formula & space group & system & theory & average volume per atom [A^3/atom] \\
\hline
Zn$_2$PdLaSi & Imm2, No. 44 & - & TM & 18 \\
ZnTi$_3$C$_2$ MAX phase & - & - & WC & 12 \\
In$_8$NP$_7$ & P-4m2, No. 115 & - & PET-OMat-S (machine-learned potential) & 25 \\
Al$_2$In$_2$Sc$_3$N$_7$ & R-3m, No. 166 & +2% (0001) biaxial strain & DFT-PBEsol & 11 \\